Computed values

(0001) surface of β-Si3N4 terminated by NH2 (6.0 nm⁻²) and NH (6.0 nm⁻²), etch step (*N)2TiF2 + HCl(g) → (*N)TiClF2 + *NH (HCl breaking the Ti-N back bond; once the site has reacted with 1 HF; Ti in place of the reacting Si atom; the site also has a dative bond to *NH2), simulation cell of 1.50 nm² by r2SCAN+rVV10 => length of the newly formed Ti–Cl bond in the product 2.28 Å, length of the newly formed N–H bond in the product 1.02 Å